Calculated properties

Compound  Symmetry  Case  Theory  Formation energy of a neutral vacancy of the highest-electronegativity element, including the random phase approximation correction [eV]
HfSnO4  Cmmm  neutral O vacancy  r²SCAN with the RPA's correction  5.24